Calculated properties

According to SCAN, trigonal ZrNiCuAl (P$\bar{3}$m1) (remark: doubtful: it includes the strain energy of another functional's geometry) has an energy relative to the F$\bar{4}$3m phase of -24.88 meV/atom.

At the RPA@r2SCAN level, Li4OI2 (I4/mmm) shows a formation energy of -1.7 eV per atom.